Formula	Symmetry	experimental value	Theory	Computed Eg^dir [eV]
Xe	Im3̄m	Xe (fcc, Fm-3m): band gap 9.3 eV	r²SCAN+D3(BJ)	6.937